HSE06 hybrid DFT predicts that KLaO$_2$ in P6$_3$/mmc, No. 194 has a theoretical minimum direct band gap of 4.69 eV.